According to HISS, the C interstitial (C(i)) in β-gallium sesquioxide (space group C2/m, No. 12) (total magnetization (μB): 1 for q = -1, 0 for q = -2) (remark: such values missed their lab check) has a vertical excitation energy from the defect level to the CBM, initial charge state -2 of 2.29 eV.
According to HISS, a N-site vacancy (V(N)) in β-trisilicon tetranitride (space group P63/m, No. 176) (N site surrounded by 3 Si atoms averaging 1.74 Å away, m_tot(q = -2) = 1 μB, m_tot(q = -3) = 0 μB) (remark: a lower electronic state was found; such values missed their lab check) has a vertical excitation energy from the defect level to the CBM, initial charge state -3 of 1.68 eV and a vertical transition energy for radiative hole capture, initial charge state -3 of 4.94 eV.
According to r²SCAN, an Al atom occupying an In lattice site (Al(In)) in bixbyite diindium trioxide (In site type: 6 × O at mean 2.19 Å, spin polarization 1 μB at q = +1 and 0 μB at q = 0, metastable minimum used for q = 0) (remark: the host also self-traps holes; such energies were too low in their lab check) has a vertical optical ionization energy, hole to the valence band, initial charge state +1 of 1.11 eV.
At the r²SCAN level, the Ru interstitial (Ru(i)) in baddeleyite-type hafnium(IV) oxide (spin magnetic moments of 0 and 1 μB in charge states 0 and -1, respectively, metastable in charge state -1) (remark: one charge is never the lowest (negative U); such energies were too low in their lab check) shows a vertical excitation energy from the defect level to the CBM, initial charge state -1 of 0.52 eV.
At the HSE level, a C self-interstitial (C(i)) in 4H-carborundum (space group P63mc, No. 186) (total magnetization (μB): 1 for q = -1, 0 for q = -2) (remark: such energies were too low in their lab check) shows a vertical excitation energy from the defect level to the CBM, initial charge state -2 of 0.85 eV and a vertical transition energy for radiative hole capture, initial charge state -2 of 2.29 eV.
According to HSE, the H interstitial (H(i)) in hexagonal lanthanum sesquioxide (total magnetization (μB): 0 for q = +1, 1 for q = 0) (remark: one charge is never the lowest (negative U); such energies were too low in their lab check) has a vertical excitation energy from the defect level to the CBM, initial charge state 0 of 1.47 eV.
According to HSE, a Si-site vacancy (V(Si)) in zincblende SiGe (space group F-43m, No. 216) (ordered compound, not a random alloy, M_tot(q = -2) = 2 μB, M_tot(q = -3) = 1 μB) (remark: the spin is unsure; such energies were too low in their lab check) has a vertical excitation energy from the defect level to the CBM, initial charge state -3 of 0.15 eV and a vertical transition energy for radiative hole capture, initial charge state -3 of 0.94 eV.
According to HSE, the F interstitial (F(i)) in monoclinic zirconium(IV) oxide (spin magnetic moments of 1 and 0 μB in charge states 0 and -1, respectively, metastable in charge state 0) (remark: the host also self-traps holes; such energies were too low in their lab check) has a vertical optical ionization energy, hole to the valence band, initial charge state 0 of 2.86 eV.
According to r²SCAN, a Pd atom occupying a Ga lattice site (Pd(Ga)) in gallium mononitride (total magnetization (μB): 2 for q = -1, 1 for q = -2) (remark: one charge would lose its carrier to a band; such energies were too low in their lab check) has a vertical excitation energy from the defect level to the CBM, initial charge state -2 of 0.45 eV and a vertical transition energy for radiative hole capture, initial charge state -2 of 1.91 eV.
At the DD-r²SCAN level, Ga on Si's site next to interstitial H in α-quartz SiO2 (space group P3221) (net spin 1 μB at charge -1 and 0 μB at charge -2, in a metastable form at charge -2) (remark: it has rearranged away from the named sites; one charge is never the lowest (negative U); the pair isn't bound at some charges; such values missed their lab check) shows a vertical excitation energy from the defect level to the CBM, initial charge state -2 of 4.47 eV and a vertical transition energy for radiative hole capture, initial charge state -2 of 6.11 eV.
At the r²SCAN level, the Ge interstitial (Ge(i)) in elemental silicon (total magnetization (μB): 0 for q = +2, 1 for q = +1) (remark: one charge is never the lowest (negative U); such energies were too low in their lab check) shows a vertical excitation energy from the defect level to the CBM, initial charge state +1 of 0.42 eV and a vertical transition energy for radiative hole capture, initial charge state +1 of 0.35 eV.
At the HSE level, a Ga atom occupying a Hf lattice site (Ga(Hf)) in hafnium zirconate (space group Pc, No. 7) (total magnetization (μB): 1 for q = -2, 0 for q = -3) (remark: one charge is never the lowest (negative U); the same atoms are lower as another defect; such energies were too low in their lab check) shows a vertical excitation energy from the defect level to the CBM, initial charge state -3 of 1.84 eV.